First-principles data

SiH₂OH* → SiH₂* + OH* on Ru/Si-terminated RuSi(110) with the CsCl structure | RPBE//rev-vdW-DF2 (remark: the saddle is mainly another motion than the bond's breaking) | reaction barrier measured from the adsorbed reactant: 1.40 eV